First-principles data

ordered MoS0.75SeTe0.25 [P3m1] was studied in GFN1-xTB (tight binding) (remark: doubtful: it relaxed to a cell whose proportions differ from the given one's by over 8%), where its minimum optical phonon frequency ω_min at the Γ point (imaginary modes negative) equals 12.98 cm-1.
Within PBE, a sheet of MoSe2 (+1.5% biaxial strain in its plane) is found to have a minimum optical phonon frequency ω_min at the Γ point (imaginary modes negative) of 159.8 cm-1.
Pb2ZrSnO6 [R3m] was studied in SevenNet-0 (machine-learned potential), where its minimum optical phonon frequency ω_min at the Γ point (imaginary modes negative) equals -86.55 cm-1.
ordered Mg0.5Zn0.5O [P3m1] (-1.5% biaxial strain in the (0001) plane) was studied in PBEsol, where its minimum optical phonon frequency ω_min at the Γ point (imaginary modes negative) equals 124.6 cm-1, its average high-frequency dielectric constant equals 3.775 and its orientationally averaged refractive index in the long-wavelength limit equals 1.943.
NbPb2Se6Ti [P-3m1] was studied in PBE, where its minimum optical phonon frequency ω_min at the Γ point (imaginary modes negative) equals -83.80 cm-1.
Al3AsNP [P3m1] (+1% biaxial strain in the (0001) plane) was studied in PBEsol, where its minimum optical phonon frequency ω_min at the Γ point (imaginary modes negative) equals 75.68 cm-1.
PtAu [P4/mmm] (-1% biaxial strain in the (110) plane) was studied in PBE, where its minimum optical phonon frequency ω_min at the Γ point (imaginary modes negative) equals 96.15 cm-1.
Within PBEsol, ordered MgS0.25Se0.75 [P-6m2] is found to have a minimum optical phonon frequency ω_min at the Γ point (imaginary modes negative) of 67.17 cm-1, an average high-frequency dielectric constant of 5.020, an orientationally averaged refractive index in the long-wavelength limit of 2.240 and a double refraction (ne − no) of 0.182.
Within PET-OMat-S+D3(BJ) (machine-learned potential), Al5BiSb4 [R3m] is found to have a minimum optical phonon frequency ω_min at the Γ point (imaginary modes negative) of 30.82 cm-1.
Within PBE+D3(BJ), InGaSSe [R3m] is found to have a minimum optical phonon frequency ω_min at the Γ point (imaginary modes negative) of 48.93 cm-1.
LuScO3 [P3m1] was studied in SevenNet-0 (machine-learned potential), where its minimum optical phonon frequency ω_min at the Γ point (imaginary modes negative) equals 133.6 cm-1.
AgF3Rb [Pm-3m] was studied in SevenNet-0 (machine-learned potential), where its minimum optical phonon frequency ω_min at the Γ point (imaginary modes negative) equals 66.54 cm-1.
Within RPBE, a two-dimensional (2D) nanosheet of GaS (-1.2% biaxial strain in its plane) is found to have a minimum optical phonon frequency ω_min at the Γ point (imaginary modes negative) of 68.53 cm-1.
Within LDA, InLiS2 [P3m1] is found to have a minimum optical phonon frequency ω_min at the Γ point (imaginary modes negative) of 55.24 cm-1.
Within PET-OMat-S (machine-learned potential), CHf3N3Zr [R3m] is found to have a minimum optical phonon frequency ω_min at the Γ point (imaginary modes negative) of 85.93 cm-1.
Fe2PdPt [Pmm2] was studied in EAM (force field), where its minimum optical phonon frequency ω_min at the Γ point (imaginary modes negative) equals 72.24 cm-1.
Ge3Pb [P-6m2] (on the lattice of SnGe3) was studied in PBEsol (remark: doubtful: differences from other cells or methods may come from unequal k-meshes, smearings or other settings), where its minimum optical phonon frequency ω_min at the Γ point (imaginary modes negative) equals 17.94 cm-1.
Within CHGNet 0.3.0 (machine-learned potential), Si3Ge5 [P-43m] (+0.5% biaxial strain in the (001) plane) is found to have a minimum optical phonon frequency ω_min at the Γ point (imaginary modes negative) of -35.08 cm-1.
GeS2 [Pa-3] (on the lattice of SnS2) was studied in PBE, where its minimum optical phonon frequency ω_min at the Γ point (imaginary modes negative) equals -75.74 cm-1.
Within PBE+D3(BJ), AsCl2KSr2 [P-6m2] is found to have a minimum optical phonon frequency ω_min at the Γ point (imaginary modes negative) of 50.10 cm-1.
wurtzite InSb [P63mc] was studied in PBE, where its minimum optical phonon frequency ω_min at the Γ point (imaginary modes negative) equals 24.49 cm-1.
Al3As2P [I-4m2] was studied in LDA, where its minimum optical phonon frequency ω_min at the Γ point (imaginary modes negative) equals 89.59 cm-1, its average high-frequency dielectric constant equals 9.107 and its orientationally averaged refractive index in the long-wavelength limit equals 3.018.
zinc-blende BP [F-43m] (-1% uniaxial strain along [111]) was studied in PBE+D3(BJ), where its minimum optical phonon frequency ω_min at the Γ point (imaginary modes negative) equals 824.2 cm-1 and its average high-frequency dielectric constant equals 9.183. In experiments on unstrained BP (zincblende, F-43m), the electronic permittivity is 8.6.
Within MACE-MPA-0 (machine-learned potential), C6CrHf2Ta3 [Cm] is found to have a minimum optical phonon frequency ω_min at the Γ point (imaginary modes negative) of 33.55 cm-1.